{"formula": "plutonium(III) hydride (PuH3)", "sg": "P63/mmc, #194", "xc": "r2SCAN", "near-Fermi-level density of states (DOS, window half-width ≈ 0.4 eV) [states/eV per atom]": 0.286, "spin polarization near EF [%]": 97.09, "largest atomic spin magnetic moment [Bohr magnetons]": 4.136}
{"formula": "titanium tin sulfide (TiSn2S6)", "sg": "R-3, #148", "case": "isolated sheet, thickness of 2 layers", "xc": "r²SCAN+rVV10", "remark": "doubtful: the cells may differ in a second way, such as a distortion that only some of them made, so their differences needn't come from the stated change", "electron affinity (EA) [eV]": 6.3}